Calculated properties

| crystal | space group | case | theory | remark | result |
|---|---|---|---|---|---|
| monoclinic Mo$_2$S$_3$Se | #11 | - | r2SCAN+rVV10 | - | hole mass (harmonic mean over directions) 0.817 m_e |
| tetragonal CdZn$_4$Te$_5$ | #119 | - | PBE | - | volume 30.8 Å³/atom |
| hexagonal Sc$_2$TaNbN$_4$(11-20) slab | #187 | 6.2 Å film | PBEsol | doubtful: it includes the strain energy of another functional's geometry | surface energy 3.21 J/m2 |
| B3As2Sb | Imm2 | (100) surface, 5.2 Å film | LDA | - | mean distance to the nearest neighbour 2.060 Å; distance between the film's outermost nuclei 3.966 Å; shortest distance between two atoms 2.011 Å |